DFT results

DD-r2SCAN predicts that a Rh_{Mg} center in MgO (magnesium oxide) (total magnetization (μB): 0 for q = +1, 1 for q = 0) (remark: such values missed their lab check) has a vertical emission energy if radiative (electron capture at charge +1) of 2.25 eV, a vertical photoionization energy (electron release from charge 0) of 5.72 eV, a vertical emission energy if radiative (hole capture at charge 0) of 2.90 eV and a vertical photoionization energy (hole release from charge +1) of 6.37 eV.
DFT (r2SCAN) predicts that Pb on Zn's site in zinc-blende ZnS [F-43m] (in its lowest form at each charge) (remark: not checked against measurements) has an isotropic principal value of the elastic dipole (positive if it expands the crystal) (charge +1, Fermi level at the valence band top) of 11.2 eV.